When the band of the symmetric Ga-C stretch of CH3 bonded to Ga (mixed with the Ga-O stretch of O bonded to Ga and Si; motion of the slab's own bonds; 2 modes per cell) at the reacting site after the step O-H* + GaMe3 → O-GaMe2* + CH4 on α-cristobalite SiO2(101) with 4.9 single silanols per nm² (1.6 nm² cell) is calculated with rev-vdW-DF2 (remark: such values missed their lab check in r2SCAN+rVV10; the product may have lower forms; less sure, as it couples to atoms that were held), the harmonic wavenumber (intensity-weighted mean) is 545 cm-1.